Computed values

optB88-vdW//rev-vdW-DF2 run on the reaction SiCl2CH3* → CH3* + SiCl2* on Co/Si-terminated CoSi2(110) (remark: not checked against measurements) finished: reaction energy (each species adsorbed separately) = 0.30 eV
DFT (PBEsol) run on hydroxylated (101) face of α-cristobalite SiO2 with 4.9 OH nm⁻² present as single silanols, band of the Si-O stretch of OH bonded to Si (mixed with the bend of OH bonded to Si; motion of the slab's own bonds; 5 modes per cell) at the reacting site before the step O-H* + SiH2I2 → O-SiH2I* + HI, 1.6 nm² supercell (remark: such values missed their lab check in r2SCAN+rVV10) finished: harmonic wavenumber (intensity-weighted mean) = 905 cm-1
r2SCAN+rVV10//rev-vdW-DF2 run on loss of one O atom from adsorbed HCHO to the Mo(110) surface, leaving CH2* and O*, at a CO precoverage of 12.5 per nm², 1.12 nm² surface supercell (remark: the same calculation in rev-vdW-DF2 missed its lab check on clean surfaces' barriers; any barrier to entering the layer is left out) finished: energy of the transition state relative to the gas-phase reactant = -0.54 eV
DD-PBE0 on HSE06 geometries run on diamond cubic silicon, rhenium interstitial defect, charge 0, spin 1/2, about D2 symmetry, nucleus: Si with 4 Si at 2.35 to 2.36 Å, 4.5 Å from the atom with the most spin, mean of 4 alike, the higher in axial coupling's size of 2 such (remark: the isotropic part lacks core polarization) finished: isotropic ²⁹Si hyperfine coupling a = -22.7 MHz, axial ²⁹Si hyperfine coupling b (A∥ = a + 2b) = -0.61 MHz
r2SCAN+rVV10 run on otherwise clean Si(001)-2×1, with its top layer of Ge, reaction AsH2* → AsH* + H* (decomposition of an adsorbed fragment; the group's H moves to a surface Ge atom that is two bonds from its site, and its As atom bonds to a surface Ge atom that is two bonds from its site) at the two atoms of one dimer (Ge-AsH2 and Ge-H), 2.36 nm² cell (remark: a bare dimer is flat rather than buckled in some state; its electronic state is in doubt) finished: zero-point correction to the activation barrier = -0.10 eV
r2SCAN+rVV10 run on HfF4(100) slab with one more HfF4 unit, reaction Hf(OCH3)4* → Hf(OCH3)4(g) at the added Hf atom (originally bonded to 6 F), surface unit cell of 1.52 nm² (remark: not checked against measurements) finished: desorption energy of the etch product = 3.39 eV
r2SCAN ΔSCF on HSE06 geometries run on a-Al2O3-coated a-InGaZn4O7, Zn atom (bonded to 4 O at 1.94 to 2.14 Å; 2.8 Å from the defect's centre; 0.4 Å into the amorphous InGaZn4O7 from the interface) at an O vacancy with added F (charge +1; 1.0 Å into the amorphous InGaZn4O7 from the interface) in a stack (remark: atoms' shifts narrowly missed their lab check; one small model of the interface; includes a wider rearrangement of the stack) finished: core-level Zn 2p binding-energy shift (relative to the same atom without the defect) = 0.81 eV
r2SCAN+rVV10 run on aminated monoclinic HfO2(001), with 3.8 bridging NH2 and 3.8 bridging OH per nm², band of the O-H stretch of hydrogen-bonded OH bonded to two Hf (one mode per cell) at the reacting site after the step N-H* + SiMe3(NMe2) → N-SiMe3* + HNMe2, 1.1 nm² cell (remark: such values missed their lab check in r2SCAN+rVV10; the product may have lower forms) finished: harmonic wavenumber = 3010 cm-1, harmonic wavenumber with D in place of H = 2197 cm-1
DFT (r2SCAN) run on tungsten mononitride (space group Pm-3m), platinum dopant on a nitrogen site (remark: not checked against measurements) finished: solution energy (against bulk Pt and N2) = 4.23 eV
r2SCAN ΔSCF run on amorphous ternary oxide containing indium and gallium in a mole ratio of 1 to 2, Ga atom (neighbours O at 1.84, 1.94, 1.95 and 2.01 Å; H at 1.64 Å; nearest metal Ga at 3.06 Å; 1.64 Å from the defect) at an O vacancy holding one H (charge +1; as H on metal; the missing O was bonded to 1 In and 2 Ga; nearest metals Ga at 1.9 Å, In at 2.2 Å, Ga at 2.3 Å, Ga at 3.1 Å and Ga at 3.7 Å) (remark: not checked against measurements; a learned potential made the glass; without the cell's charged background, about 0.2 eV higher per unit of positive charge) finished: core-level Ga 2p binding-energy shift (relative to its element's mean in the defect-free film) = 0.41 eV
hybrid DFT (HSE06) run on hafnon (hafnium silicate), complex of a nitrogen dopant on an oxygen site and an oxygen vacancy defect, most stable configuration of each charge state (remark: the supercell may bias an open shell's anisotropy; its two charges lie on unlike sites or axes; not checked against measurements) finished: transition level above the valence band top at a hydrostatic volume change of -1.5% (+2/+1) = 1.885 eV, transition level above the valence band top at a hydrostatic volume change of +1.5% (+2/+1) = 1.969 eV, transition level above the valence band top at -2% biaxial strain in the (001) plane (+2/+1) = 1.804 eV, transition level above the valence band top at +2% biaxial strain in the (001) plane (+2/+1) = 2.002 eV, transition level above the valence band top at -1% strain under uniaxial stress along [100] in the most favourable orientation (+2/+1) = 1.957 eV, transition level above the valence band top at +1% strain under uniaxial stress along [100] in the most favourable orientation (+2/+1) = 2.003 eV
PBEsol ΔSCF on r2SCAN+rVV10 geometries run on bare InP(110), C atom (in C2H6In; bonded to 3 H and In; C-In 2.17 Å) of reacted InMe3 (split into C2H6In (on In and P) and CH3 (on P)), coverage 0.68 per nm² (remark: its lab check passed, but had no case like this; other products may be lower) finished: core-level C 1s binding energy (from the vacuum level of the adsorbate-free surface, calibrated to one measured line) = 288.11 eV
harmonic transition-state theory on optB88-vdW//rev-vdW-DF2 run on splitting of surface-bound Ni(CH2CHCH2)2 into surface-bound Ni(CH2CHCH2)(CH2CHCH) and H on the Ni/Si-terminated (111) face of NiSi already carrying 5.2 adsorbed iodine atoms per square nanometer, 1.16 nm² surface supercell (remark: the same calculation in rev-vdW-DF2 missed its lab check on clean surfaces' barriers; the layer rearranges into a higher form than its reference, and a lower one may exist; may be too fast, as any rise to the separated fragments isn't counted) finished: log10 of the forward rate constant in s⁻¹ (200 °C) = 4.0, log10 of the forward rate constant in s⁻¹ (300 °C) = 5.7, log10 of the forward rate constant in s⁻¹ (400 °C) = 6.9, log10 of the reaction probability per collision from the gas (300 °C, if the layer doesn't block it) = -7.5
r2SCAN on r2SCAN+rVV10 geometries run on isolated slab with 8 metal-atom layers built from bulk ferroelectric Pca21 ZrO2 in the (101) orientation, top and bottom surfaces each with 3 adsorbed NH3 per 37 Å² cell, polar direction c (remark: not checked against measurements; it may have no barrier to the lower form; sensitive to the arrangement of H; only metastable) finished: vacuum level at the polarization's positive face minus that at its negative face = -1.20 eV
r2SCAN with HSE06 band edges run on magnesium aluminate spinel (space group Fd-3m), platinum interstitial defect (remark: a lower state may be missing; such peaks were too low in GaN) finished: emission peak if radiative (electron capture at charge +1) = 2.55 eV
r2SCAN with HSE06 band edges run on ordered Ga0.875Al0.125As (space group F-43m), silicon dopant on a gallium site, chemically ordered alloy, host site 4a with 4-fold As coordination, d_avg = 2.46 Å, in the growth limit that most favors the defect, μ_Si = -0.16 eV and μ_Ga = -0.82 eV vs. the elements (remark: not checked against measurements) finished: formation energy with Fermi level at valence band top (charge +1) = -0.39 eV, formation energy with Fermi level at valence band top (charge -1) = 3.28 eV, formation energy with Fermi level in mid gap = 0.35 eV
harmonic transition-state theory on rev-vdW-DF2 run on AlCl2I* → AlCl2* + I* over the clean Al-terminated D023-ZrAl3(110) surface (remark: this method missed its lab check on barriers; the saddle is mainly another motion than the bond's breaking) finished: log10 of the forward rate constant in s⁻¹ (200 °C) = 12.0, log10 of the forward rate constant in s⁻¹ (300 °C) = 12.0, log10 of the forward rate constant in s⁻¹ (400 °C) = 12.1, log10 of the backward rate constant in s⁻¹ (300 °C, per site at unit coverages) = 10.4, log10 of the reaction probability per collision from the gas (300 °C) = 0.0
DFT (r2SCAN) run on amorphous ternary oxide containing gallium and zinc in a mole ratio of 1 to 5, O atom (bonded to 1 Ga and 3 Zn; 2.73 Å from the defect) at an O vacancy (charge +2; the missing O was bonded to 1 Ga and 2 Zn; nearest metals Ga at 2.4 Å, Zn at 2.7 Å, Zn at 2.7 Å, Zn at 2.7 Å and Zn at 2.8 Å) (remark: such values missed their lab check; a learned potential made the glass) finished: quadrupole coupling C_Q of ¹⁷O = -2.97 MHz, field-gradient asymmetry η = 0.30
DD-r2SCAN run on alpha-alumina (space group R-3c), indium dopant on an aluminum site, spin magnetic moments of 1 and 0 μB in charge states +1 and 0, respectively (remark: from an extrapolated curve; such barriers missed their lab check, and real ones can be far lower) finished: classical capture barrier from the configuration-coordinate curves (hole capture at charge 0) = 0.00 eV, Marcus capture barrier (hole capture at charge 0) = 0.01 eV
B3LYP-D4/C-PCM run on second intermediate in the aqueous cleavage of the Si-N bond of Si(NH2)F2-N(SiH3)2 (a cluster model of silicon nitride) by two HF, 3 further explicit waters, etchant at 1 mol/L, its parts already together, associative path; at this point: adduct finished: Si-N distance (bond to the leaving group) = 1.813 Å
DFT (r2SCAN) run on an O vacancy near the interface of HfSiO4 on Si(001), 5.6 Å into the amorphous HfSiO4 from interface 1, the upper (001) face of Si against HfSiO4, at a site bonded to 1 Hf + 1 Si (remark: one site in one model; shallow levels aren't counted) finished: stable charge across the gap of Si = 0.00 e
DD-PBE0 on HSE06 geometries run on rutile GeO2 (space group P42/mnm), Hg on Ge's site, charge +1, spin 1/2, about D2h symmetry, nucleus: Hg with 6 O at 2.00 to 2.08 Å, part of the defect and with the most spin finished: net spin on the atom (in its Voronoi cell) = 0.235 electrons
LAK on r2SCAN geometries run on non-crystalline In–Ga–Zn oxide with [In]:[Ga]:[Zn] = 10:1:1, In atom (bonded to 6 O; 2.76 Å from the defect) at interstitial H (charge -1; as a hydroxyl; nearest metals In at 2.7 Å, In at 2.8 Å, Zn at 2.9 Å, In at 3.2 Å and In at 3.3 Å) (remark: such values missed their lab check, which had only other elements; a learned potential made the glass; it may ionize in a larger cell; metals trap two of the electrons, and in HSE06 such forms are almost never as stable as charge +1) finished: quadrupole coupling C_Q of ¹¹⁵In = 252 MHz
DFT (r2SCAN) run on hexagonal lanthanum oxide (space group P-3m1), iron dopant on a lanthanum site, total magnetic moment 6 μB for q = +3 and 7 μB for q = +2, metastable configuration at q = +3 (remark: the same atoms are lower as another defect; may be a broken-symmetry spin state; the spin is unsure; the host itself traps this carrier about as well; this method missed its lab check) finished: transition level above valence band (+3/+2) = 0.31 eV, transition level below conduction band (+3/+2) = 3.92 eV
DD-PBE0 on HSE06 geometries run on ordered Hf0.5Zr0.5O2 (space group Pc), complex of an aluminum dopant on a zirconium site and a tungsten dopant on a hafnium site, polar orthorhombic phase, Hf and Zr in alternate (001) planes, charge 0, spin 1/2, about C1 symmetry, nucleus: Hf with 7 O at 2.03 to 2.35 Å, 3.51 Å from the atom with the most spin (remark: hardly checked against measurements for such a metal; the isotropic part lacks core polarization) finished: isotropic ¹⁷⁷Hf hyperfine coupling a = 17.5 MHz, axial ¹⁷⁷Hf hyperfine coupling b (A∥ = a + 2b) = 0.80 MHz
HSE06 on r2SCAN geometries run on amorphous form of Ga2O3, O atom (bonded to 3 Ga at 1.83 to 2.02 Å), undefected host, quenched structure no. 6 (remark: such values missed their lab check; a learned potential made the glass) finished: quadrupole coupling C_Q of ¹⁷O = 5.70 MHz
r2SCAN+rVV10 run on a shorted capacitor of tetragonal (P4mm) BaTiO3 (001) between VN(001) electrodes, 16 cation planes thick, ending in TiO2 below and BaO above, rock-salt VN strained to fit the film, abrupt single-domain model, polarized toward the top interface, planes counted from the interface that the polarization points away from (remark: not checked against measurements) finished: density of states at the Fermi level in cation plane 7 = 0.071 per eV per cation, density of states at the Fermi level in cation plane 8 = 0.00086 per eV per cation, density of states at the Fermi level in cation plane 9 = 0.061 per eV per cation, density of states at the Fermi level in cation plane 10 = 0.00077 per eV per cation, density of states at the Fermi level in cation plane 11 = 0.058 per eV per cation, density of states at the Fermi level in cation plane 12 = 0.00077 per eV per cation
RPBE//rev-vdW-DF2 run on the reaction NH3* → NH2* + H* on Ir(111) precovered with 1.2 (Cp) per nm², 1.61 nm² cell (remark: not checked against measurements) finished: reaction energy (each species adsorbed separately) = 0.38 eV
rev-vdW-DF2 run on uncovered (0001) face of ruthenium, band of the rock of CH3 bonded to Ru and Si (mixed with the rock of CH3 bonded to Si; the highest in wavenumber of 3 such; one mode per cell) at the reacting site before the step SiMe3* → SiMe2* + Me* (earlier: SiMe3(NMe2) dissociates at its bond to NMe2), 1.0 nm² supercell (remark: such values missed their lab check in r2SCAN+rVV10) finished: harmonic wavenumber = 812 cm-1
LAK on r2SCAN geometries run on non-crystalline In–Ga–Zn oxide with [In]:[Ga]:[Zn] = 2:1:2, O atom (bonded to 2 In and 2 Zn; 3.59 Å from the defect) at an O vacancy (charge +2; the missing O was bonded to 2 In and 1 Zn; nearest metals In at 1.7 Å, In at 2.4 Å, Zn at 2.8 Å, Ga at 3.1 Å and Zn at 3.5 Å) (remark: such values missed their lab check; a learned potential made the glass; the sign means little, as η is near 1) finished: quadrupole coupling C_Q of ¹⁷O = 2.81 MHz
binary-encounter-Bethe (BEB) theory on G0W0 levels//ωB97X-D3(BJ) run on gaseous AlMe(SMe), name: (methanethiolato)(methyl)aluminium (remark: not checked against measurements) finished: total electron-impact ionization cross section at 50 eV = 14.2 Å², total electron-impact ionization cross section at 70 eV = 14.3 Å², total electron-impact ionization cross section at 100 eV = 13.3 Å², total electron-impact ionization cross section at 200 eV = 9.92 Å², total electron-impact ionization cross section at 500 eV = 5.55 Å², total electron-impact ionization cross section at 1000 eV = 3.30 Å²
DD-RSH-CAM run on Ge4SeS3 (space group P-1), interstitial As, an ordered alloy (remark: a lower state may be missing; this method missed its lab check) finished: transition level above valence band (+3/+1) = 0.34 eV, transition level below conduction band (+3/+1) = 1.23 eV, transition level above valence band (+1/-1) = 0.42 eV, transition level below conduction band (+1/-1) = 1.15 eV